{"formula": "amorphous In-Ga-Zn oxide (In:Ga:Zn = 1:3:6)", "case": "O atom (neighbours Zn at 1.85 Å (which has 3 O), Zn at 1.90 Å (4 O), Zn at 1.94 Å (4 O); 2.81 Å from the defect) at an O vacancy (charge 0; the missing O was bonded to 1 In, 1 Ga and 1 Zn; nearest metals Ga at 1.7 Å, In at 1.8 Å, Zn at 2.5 Å, Zn at 3.3 Å and Zn at 3.5 Å), 1 eV broadening, energy scale calibrated to ZnO's measured peak", "xc": "r2SCAN with half a core hole", "remark": "such values missed their lab check; a learned potential made the glass", "leading-edge position of the O K-edge XAS at σ_abs = 0.25 Mb [eV]": 531.09, "center of mass of the O K-edge XAS spectrum between 528 and 548 eV [eV]": 538.54, "oxygen K-edge absorption peak energy (1st of 4 peaks) [eV]": 535.3, "energy of the 2nd of 4 peaks in the O K-edge XANES [eV]": 536.8, "O K-edge photoabsorption peak location (no. 3 of 4) [eV]": 542.7, "energy of the 4th of 4 peaks in the oxygen K-edge X-ray absorption spectrum [eV]": 545.9}
{"formula": "bare Mo(110) slab", "case": "surface Mo atom (bonded to 2 H and 10 Mo, and to P of the adsorbate; 0.1 Å above the adsorbate-free surface's top heavy atom) beside intact adsorbed PH3, areal coverage of 0.89 per square nanometer", "xc": "r2SCAN on r2SCAN+rVV10 geometries", "remark": "at best metastable, as a reacted form is lower", "ground-state Bader charge of Mo [e]": 0.08, "net Bader charge of the core-ionized molybdenum atom, core-hole charge included [e]": -0.35}
{"formula": "an O vacancy near the interface of SiO2 on Si(001) (model 2)", "case": "1.4 Å into the Si from interface 1, total charge 0, reaction: Si-Si + H2O → Si-OH + H-Si", "xc": "RPBE", "remark": "one path at one site in one model; may include a change elsewhere in the stack; not checked against measurements", "forward activation energy [eV]": 1.22, "Ea,rev [eV]": 1.14, "reaction energy [eV]": 0.08}
{"formula": "InGaZnO4 (amorphous, quench rate = 270 K/ps)", "case": "In atom (neighbours O at 2.06, 2.07, 2.14, 2.14 and 2.20 Å; nearest metal Zn at 2.94 Å; 4.93 Å from the defect) at an O vacancy (charge +1; the missing O was bonded to 1 In and 3 Zn; nearest metals In at 1.8 Å, Zn at 2.2 Å, Zn at 2.4 Å, Zn at 2.5 Å and Ga at 3.5 Å)", "xc": "LAK on r2SCAN geometries", "remark": "a learned potential made the glass; it may ionize in a larger cell; this form is never the stable one in HSE06", "local s spin magnetization inside the PAW sphere [electrons]": 0.003, "α minus β p-electron population in the atom's PAW sphere [electrons]": 0.001, "l = 2 spin population in the atom's PAW augmentation sphere [electrons]": 0.001}